formula & symmetry & case & theory & calculated band-gap energy [eV] \\
\hline
Pt-Ni-Al compound PtNi₃Al₄ & Im3̄m, No. 229 & - & HSE06 hybrid DFT & 0.00 \\
barium copper silver oxide Ba₂Cu₃AgO₄ & C2/m, No. 12 & -1% axial strain in the [010] direction & AM05 & 1.57 \\
Al₂TeS & C2/m, No. 12 & - & HSE06+D3(BJ) & 1.53 \\
Zr-Rh-Pd-Au compound ZrRhPdAu & Pmmm, No. 47 & +1.6% [010] uniaxial strain, lateral dimensions fixed & DFT (PBEsol) & 0.00 \\
mercury zinc selenide Hg₃Zn₂Se₅ & Imm2, No. 44 & - & HSE06 hybrid DFT & 0.63 \\
manganese silver gold sulfide MnAg₂AuS₄ & I4̄2m, No. 121 & biaxially strained by +0.5% in the (001) plane & PBEsol+DMFT & 0.00 \\
strontium silver silicide SrAgSi & P6₃/mmc, No. 194 & keeping the SrCuSi lattice & r2SCAN+SOC & 0.00 \\
CaLuCo2Ge2 & C2/m & - & N12 & 0.00 \\
Cs₄Cu₄Te₃Se & Cm, No. 8 & - & HSE06 hybrid DFT & 2.59 \\
tantalum aluminum gallium germanide Ta₈AlGaGe₂ & P422, No. 89 & biaxially strained by +1.2% in the (001) plane & TASK & 0.00 \\
hafnium titanium zirconium nitride Hf₂TiZrN₄ & P2/m, No. 10 & - & r2SCAN+SOC & 0.00 \\
Cs₂BiOF₅ & I4mm, No. 107 & keeping the Cs₂SbOF₅ lattice & r2SCAN meta-GGA & 2.39 \\
CsSiH₂ & C2, No. 5 & - & DD-r2SCANH & 4.09 \\
strontium ruthenium zinc hydride SrRuZnH₆ & R3m, No. 160 & keeping the SrRuCdH₆ lattice & PBE0 & 4.29 \\
copper aluminum gallium chloride Cu₂AlGaCl₈ & C2, No. 5 & - & SOGGA & 2.28 \\
sodium silver chloride NaAgCl₆ & R3̄, No. 148 & - & HISS & 1.38 \\